Relaxed structures from a DFT study of the reaction Al(CH3)3(g) → Al(CH3)2* + CH3* (dissociative adsorption; Al(CH3)2 goes to the Sb atom and CH3 to the In atom) at two bonded surface atoms (bare In and bare Sb) on clean InSb(110)

They can include metastable forms and reference structures, such as a clean host or a free molecule. Learned potentials proposed many of the starting structures, and made any amorphous part.

A slab (AlC3H21In30Sb30), relaxed in r2SCAN+rVV10 with the first 24 atoms held:
85
Lattice="13.8336 0 0 0 13.0424 0 0 0 27.5" pbc="T T F"
H 0 1.01 6
H 4.611 1.01 6
H 9.222 1.01 6
H 2.306 3.898 6.024
H 6.917 3.898 6.024
H 11.528 3.898 6.024
H 0 7.532 6
H 4.611 7.532 6
H 9.222 7.532 6
H 2.306 10.419 6.024
H 6.917 10.419 6.024
H 11.528 10.419 6.024
In 0 0 7.429
In 4.611 0 7.429
In 9.222 0 7.429
Sb 2.306 4.891 7.429
Sb 6.917 4.891 7.429
Sb 11.528 4.891 7.429
In 0 6.521 7.429
In 4.611 6.521 7.429
In 9.222 6.521 7.429
Sb 2.306 11.412 7.429
Sb 6.917 11.412 7.429
Sb 11.528 11.412 7.429
In 2.302 3.157 9.676
In 6.919 3.163 9.686
In 11.526 3.167 9.69
In 2.304 9.689 9.689
In 6.922 9.685 9.683
In 11.529 9.689 9.687
Sb 4.612 1.531 9.759
Sb 9.223 1.528 9.762
Sb 13.828 1.529 9.761
Sb 0 8.056 9.758
Sb 4.613 8.061 9.75
Sb 9.226 8.054 9.759
Sb 2.305 4.785 11.999
Sb 6.922 4.76 12.032
Sb 11.525 4.765 12.038
In 4.623 6.404 12.008
In 9.221 6.41 12.034
In 13.822 6.415 12.035
Sb 2.299 11.277 12.044
Sb 6.92 11.262 12.04
Sb 11.525 11.272 12.044
In 4.617 12.903 12.015
In 9.22 12.916 12.031
In 13.826 12.921 12.034
Sb 4.656 1.535 14.292
Sb 0.005 1.574 14.303
Sb 9.226 1.552 14.307
In 2.356 3.161 14.323
Sb 4.59 8.039 14.295
Sb 9.207 8.062 14.332
Sb 13.831 8.066 14.33
In 6.933 3.217 14.432
In 11.522 3.208 14.432
In 2.308 9.714 14.439
In 6.889 9.696 14.434
In 11.52 9.707 14.437
In 9.176 5.917 16.132
In 13.793 5.918 16.128
In 9.22 12.447 16.095
In 4.617 12.451 16.102
In 13.823 12.47 16.088
In 4.59 6.038 16.259
Sb 2.257 4.453 16.854
Sb 6.876 4.525 16.943
Sb 11.487 4.54 16.946
Sb 2.296 11.108 16.924
Sb 6.917 11.068 16.928
Sb 11.531 11.081 16.928
H 4.245 8.609 17.543
H 1.065 7.985 17.776
H 5.546 7.579 18.185
C 4.478 7.804 18.241
C 1.243 7.5 18.744
Al 2.973 6.561 18.805
H 0.406 6.827 18.964
H 4.378 8.259 19.245
H 1.193 8.306 19.486
H 4.383 4.778 20.019
C 3.509 5.386 20.27
H 2.712 4.701 20.567
H 3.776 5.978 21.153
